First-principles data

argutite (germanium(IV) oxide), O monovacancy adjacent to Ga substituting for Ge (V_O–Ga_Ge), charge +1, atom: Ge with 5 O at 1.77 to 1.88 Å, 2.1 Å from the defect
functional: r²SCAN
ground-state Bader charge of Ge: 2.50 e
defect-induced change in the Bader charge on germanium: -0.08 e

RuAl (ruthenium monoaluminide) (Pm-3m, No. 221), Ge substituting for Al at the (112) antiphase boundary, R = 1/2[11-1], after in-plane sliding away from the ideal structure
functional: r²SCAN
Bader charge of Ge at the site nearest the fault plane: -0.13 e
d_min(Ge–X) at the site nearest the fault plane, X = any neighboring atom: 2.46 Å
germanium Bader net charge away from the fault (bulk-like site): 0.24 e
dNN(Ge) far from the fault: 2.554 Å
relaxation volume Ω_rel in the bulk-like region distant from the fault: 0.1 Å^3

diamond-cubic germanium (Fd-3m, No. 227), substitutional Ag (Ag_Ge), at the measured lattice, charge -3, atom: Ge with 1 Ag at 2.42 Å and 3 Ge at 2.43 Å, 2.4 Å from the defect
functional: r²SCAN
ground-state Bader charge of Ge: 0.06 e
defect-induced change in the Bader charge on germanium: 0.06 e

Si0.5Ge0.5(100)-p(2×2) (clean, asymmetric-dimer model), surface Ge atom (bonded to H and 3 Si; 0.4 Å below the adsorbate-free surface's top heavy atom) beside reacted HCl (split into Cl (on Si) and H (on Ge)), adsorbed at a surface density of 0.82 × 10¹⁴ per cm²
functional: r2SCAN on r2SCAN+rVV10 geometries
remark: one random arrangement of the alloy; other products may be lower
Bader charge on Ge in the ground state: 0.08 e
net Bader charge of the core-ionized germanium atom, core-hole charge included: -0.54 e

alpha-Al2O3 (R-3c), Ge on Al's site next to a vacancy of O, charge +1, atom: Ge with 5 O at 1.91 to 2.43 Å, part of the defect
functional: r²SCAN
ground-state Bader charge of Ge: 1.25 e

BP (boron monophosphide) (F-43m, No. 216), germanium on a phosphorus site at a coherent twin boundary (CTB) on (111), rotational twin, charge state -1
functional: r2SCAN (VASP)
Bader charge of Ge at the site nearest the fault plane: 0.4 e
closest germanium–boron contact at the position nearest the plane of the fault: 2.047 Å
off-center displacement of Ge at the site closest to the fault plane: 0.00 Å
germanium Bader net charge away from the fault (bulk-like site): 0.4 e
distance from Ge to its nearest B neighbor in the bulk-like region far from the fault: 2.044 Å
Ge off-site displacement (far from the fault plane): 0.00 Å

RhAl (rhodium aluminide) (Pm-3m, No. 221), Ge substituting for Rh at the (110) antiphase boundary, R = 1/2[1-11], after in-plane sliding away from the ideal structure
functional: r²SCAN
Bader charge of Ge at the site nearest the fault plane: -0.91 e
d_min(Ge–X) at the site nearest the fault plane, X = any neighboring atom: 2.58 Å
germanium Bader net charge away from the fault (bulk-like site): -1.09 e
dNN(Ge) far from the fault: 2.638 Å
relaxation volume Ω_rel in the bulk-like region distant from the fault: 5.6 Å^3

an extra Ge atom in amorphous Al2O3, charge +3, mean over cells' lowest sites
functional: r²SCAN
remark: a learned potential made the glass
q_Bader(Ge): 1.86 e
net spin magnetization: 1 μB

α-quartz silicon(IV) oxide, Ge substituting for Si adjacent to As substituting for Si (Ge_Si–As_Si), charge -1, atom: Ge with 4 O at 1.72 to 1.75 Å, part of the defect
functional: r²SCAN
ground-state Bader charge of Ge: 2.56 e

(2×2)-O_fcc/Ir(111) at θ_O = 0.25, Ge atom (in GeH2; bonded to 2 H, and to 2 Ir of the surface) of reacted GeH4 (split into GeH2 (on Ir) and 2 × H (on Ir)), adsorbed at a surface density of 0.98 × 10¹⁴ per cm²
functional: r2SCAN on r2SCAN+rVV10 geometries
remark: other products may be lower
Bader charge on Ge in the ground state: 1.03 e
net Bader charge of the core-ionized germanium atom, core-hole charge included: 0.77 e
number of electrons gained by the adsorbate on core-hole formation from Bader analysis, which overestimates the charge transfer: 1.07

gaseous tetramethylgermane (GeMe4), Ge atom (bonded to 4 C), isolated-molecule calculation
functional: r2SCAN on r2SCAN+rVV10 geometries
Bader charge on Ge in the ground state: 1.54 e
net Bader charge of the core-ionized germanium atom, core-hole charge included: 1.47 e

TiSi2 (titanium disilicide) (Fddd, No. 70), Ge interstitial migration, c > b > a
functional: r²SCAN
QB(Ge, TS) from Bader charge analysis: -1.22 e
local magnetic moment on Ge in the transition state: 0.0 μB
defect relaxation volume in the saddle-point configuration: 21.8 Å^3
minimum Ge-Si distance at the transition state: 2.28 Å
minimum Ge-Ti distance at the transition state: 2.52 Å

beta-trisilicon tetranitride, Ge substituting for N (Ge_N), charge +3, on the N site with 3 Si at 1.73 to 1.74 Å, atom: Ge with 6 N at 2.31 to 2.96 Å and 5 Si at 2.81 to 2.97 Å, part of the defect
functional: r²SCAN
remark: the vacancy's electrons may be shared out unevenly
ground-state Bader charge of Ge: 0.95 e

Si (elemental silicon) (Fd-3m, No. 227), brittle cleavage along a (100) sheet of Ge solutes occupying Si lattice sites, Γ_Ge = 1.69 nm⁻² (1 per 4 primitive 2D cells), cell charge q = 0, cleavage between atomic planes spaced by 1.36 Å, pre-cleavage state with Ge in the host
functional: r²SCAN
Ge Bader charge: -0.42 e
minimum Ge-Si distance: 2.39 Å
expansion perpendicular to the sheet: 0.02 Å

GeTe (R3m), polar rhombohedral structure
functional: r²SCAN
Bader charge of Ge (on the site beside 6 Te): 0.40 e
Bader charge of Te (on the site beside 6 Ge): -0.40 e